Ta at the coincidence interface of Cu(111) with Ta-terminated trigonal Ta2N(0001), interfacial solute density of one atom per 0.72 nm², 13:9 surface cells in coincidence at 13.9°, Ta<sub>2</sub>N side strained by -1.2% and -1.2% / DFT (r2SCAN) (remark: not checked against measurements; an idealized interface, with no sites tried inside the Ta2N; the conductor would break within itself first) / surface segregation energy, substitutional solute in bulk Cu to the Cu fracture surface, negative if bound -0.26 eV